First-principles data

formula; space group; functional; DOS(EF) [per eV per atom]
hexagonal InPdU; P6̄2m; r²SCAN; 0.73
orthorhombic Al₂PtSc; Cmcm; r²SCAN; 0.37
orthorhombic Ga₃ZnY₂; Pmm2; r²SCAN; 0.49
hexagonal TlPdDy; P6̄2m; r²SCAN; 0.76